Simulation summary

CH2CHCHC* → CHCHCHC* + H* step on the (101) face of Al/Cu-terminated θ-CuAl2 / harmonic transition-state theory on optB88-vdW//rev-vdW-DF2 (remark: the same calculation in rev-vdW-DF2 missed its lab check on barriers; the surface itself rearranges) / log10 of the forward rate constant in s⁻¹ (200 °C) 3.7 / log10 of the forward rate constant in s⁻¹ (300 °C) 5.4 / log10 of the forward rate constant in s⁻¹ (400 °C) 6.6